Computed values

gas-phase dissociative ionization e⁻ + SiF3(OiPr) → SiF2(OiPr)⁺ + F + 2 e⁻; ωB97M-V//ωB97X-D3(BJ) (remark: not checked against measurements); 0 K thermochemical limit for the reaction: 14.51 eV
dissociative ionization channel e⁻ + Li(OAc) → OAc⁺ + Li + 2e⁻ (gas phase, rearranged cation); r²SCAN-D4//ωB97X-D3(BJ) (remark: not checked against measurements); 0 K thermochemical limit for the reaction: 12.79 eV
the gas-phase dissociative ionization e⁻ + Fe(CO)2(NO)2 → Fe(CO)2(NO) + NO⁺ + 2 e⁻; ωB97M-V//ωB97X-D3(BJ) (remark: not checked against measurements; spin-contaminated); 0 K thermochemical limit for the reaction: 10.91 eV
reaction NbF4(g) + e⁻ → NbF3⁺(g) + F(g) + 2e⁻; CCSD(T)//ωB97X-D3(BJ) (remark: not checked against measurements); 0 K thermochemical limit for the reaction: 14.03 eV
Cl⁺ fragment ion production via e⁻ + HfCl2(NH3) → HfCl(NH3) + Cl⁺ + 2e⁻ in the gas phase; r²SCAN-D4//ωB97X-D3(BJ) (remark: not checked against measurements); 0 K thermochemical limit for the reaction: 18.17 eV
reaction GaCl(PH3)(g) + e⁻ → Ga(PH3)⁺(g) + Cl(g) + 2e⁻; CCSD(T)//ωB97X-D3(BJ) (remark: not checked against measurements); 0 K thermochemical limit for the reaction: 10.01 eV
electron attachment to an isolated RuH(PF3)3 molecule with dissociation into neutral RuH(PF3)2 and the PF3⁻ anion; ωB97M-V//ωB97X-D3(BJ) (remark: not checked against measurements); 0 K thermochemical limit for the reaction: 1.97 eV
the gas-phase dissociative electron attachment e⁻ + SiCl2(OSiMe3) → SiCl2 + OSiMe3⁻; B2GP-PLYP-D3(BJ)//ωB97X-D3(BJ) (remark: not checked against measurements); 0 K thermochemical limit for the reaction: 1.06 eV